| formula | case | method | remark | result |
|---|---|---|---|---|
| reaction AlH(CH3)2Cl* + CoCl* → Al(CH3)2Cl* + CoHCl* on the Al/Co-terminated CoAl(110) surface | - | rev-vdW-DF2 | this method puts whole depositions too far uphill; the program warned about an electronic state | reaction energy E_rxn, non-interacting separate adsorbates -0.06 eV |
| conversion of AlCl* + H* to Al* + HCl* over the ruthenium (0001) surface | - | r2SCAN+rVV10//rev-vdW-DF2 | this method puts whole depositions too far uphill | reaction energy E_rxn, non-interacting separate adsorbates 2.27 eV |
| SiOCH model surface of methylated a-SiO2 (2.8 Si-CH3/nm², 1.4 OH/nm²) | reaction O-H* + Al(iBu)3 → O-Al(iBu)2* + isobutane (Al(iBu)3 = triisobutylaluminium), 1.45 nm² cell | HSE06-D3(BJ)//r2SCAN+rVV10 | not checked against measurements; one patch of a glass that a learned potential made; the slab may have a lower form | energy change of reaction from isolated reactants to adsorbed products -2.85 eV; reaction energy from the separated reactants to the separated products -2.43 eV; product desorption energy 0.42 eV |
| amorphous InGaZnO4 surface with an OH density of 6.9 nm⁻² | reaction O-H* + O-AlMeCl* → (O)2AlCl* + CH4 (later ligand exchange; following O-H* + AlMe2Cl → O-AlMeCl* + CH4; the grafted Al is bonded to one O and one OH of the surface), 1.16 nm² cell | HSE06-D3(BJ)//r2SCAN+rVV10 | not checked against measurements; one patch of a glass that a learned potential made | ΔE_rxn (separated products) 0.62 eV; ΔE_r at the best site identified, products at infinite separation 0.06 eV; pre-desorption reaction energy (to adsorbed products) 0.41 eV; E_des of the gaseous product 0.21 eV |